Calculated properties

According to r2SCAN+rVV10, the reaction O-H* + AlMe2(OiPr) → O-AlMe(OiPr)* + CH4 (AlMe2(OiPr) = isopropoxodimethylaluminium) at a full inhibitor layer of acetic acid (bound by AcOH + OH* → C2H3O2* + H2O; 3.4 per nm²), less one molecule per cell, on non-crystalline SiO2 with 4.1 surface OH groups per square nanometer (1.45 nm² of surface per supercell) (remark: not checked against measurements; one patch of a glass that a learned potential made; the slab has a lower form) has an apparent barrier (transition state vs. separated reactants) of -0.58 eV, a reaction barrier from the adsorbed state of 0.86 eV, a transition-state energy difference between the inhibited and uninhibited surfaces (inhibited − uninhibited, each at its best site) of 0.63 eV, an E(adsorbed products) − E(separated reactants) of -2.30 eV and a ΔEr for non-interacting reactants going to non-interacting products of -2.65 eV.